First-principles data

HSE06 ΔSCF on r2SCAN geometries predicts that a Ga atom (with a share of the trapped electrons; neighbours O at 1.86, 1.88 and 2.05 Å; nearest metal Zn at 2.41 Å; 2.38 Å from the defect) at an O vacancy holding one H (charge -1; as H on metal; the missing O was bonded to 2 Ga and 2 Zn; nearest metals Zn at 1.3 Å, Ga at 1.9 Å, Ga at 2.4 Å, Zn at 2.5 Å and Zn at 2.9 Å) in a-In–Ga–Zn–O with cation ratio In:Ga:Zn = 1:1:4 (remark: not checked against measurements; a learned potential made the glass; metals trap two of the electrons, and in HSE06 such forms are almost never as stable as charge +1; without the cell's charged background, about 0.2 eV higher per unit of positive charge) has a Ga 2p core-level shift (CLS) from the mean Ga binding energy in the pristine film of -0.47 eV.
PBEsol ΔSCF on HSE06 geometries predicts that a Ga atom (bonded to 3 N at 1.88 to 1.89 Å and 1 F at 2.19 Å; bonded to the added F; 0.9 Å into the GaN from the interface at the Ga face (0001) of GaN) at an N vacancy with added F (charge +2; 1.6 Å into the GaN from the interface at the Ga face (0001) of GaN) in a stack of Al0.25Ga0.75N/GaN(0001) with the Al0.25Ga0.75N coherently strained to the substrate (remark: atoms' shifts narrowly missed their lab check; one small model of the interface; the alloy is an ordered stand-in) has a Ga 2p chemical shift relative to the same atom in the absence of the defect of 1.41 eV, an initial-state component of the Ga 2p CLS vs. the same atom in the defect-free cell of 1.39 eV and a core-hole screening contribution to the Ga 2p shift with respect to the same atom in the absence of the defect of 0.02 eV.
r2SCAN ΔSCF on HSE06 geometries predicts that a Ga atom (bonded to 3 O at 1.81 to 1.84 Å and 1 N at 1.91 Å; bonded to the added N; 4.9 Å into the amorphous InGaZn4O7 from the interface) at N on O's site with added H (charge 0; 6.8 Å into the amorphous InGaZn4O7 from the interface) in a stack of non-crystalline HfO2 layer over a non-crystalline InGaZn4O7 underlayer (remark: atoms' shifts narrowly missed their lab check; one small model of the interface) has a core-level shift (CLS) of Ga 2p from its mean binding energy inside the pristine (defect-free) amorphous InGaZn4O7 of -0.53 eV.
PBEsol ΔSCF on HSE06 geometries gives a Ga atom (bonded to 3 O at 1.85 to 1.97 Å and 1 Zn at 2.48 Å; 1.4 Å from the defect's centre; 1.1 Å into the amorphous In3GaZn2O8 from the interface) at an O vacancy (charge 0; 0.5 Å into the amorphous In3GaZn2O8 from the interface) in a stack of non-crystalline HfO2 layer over a non-crystalline In3GaZn2O8 underlayer (remark: atoms' shifts narrowly missed their lab check; one small model of the interface) a Ga 2p chemical shift relative to the same atom in the absence of the defect of -0.21 eV, an initial-state component of the Ga 2p CLS vs. the same atom in the defect-free cell of 0.34 eV and a core-hole screening contribution to the Ga 2p shift with respect to the same atom in the absence of the defect of -0.55 eV.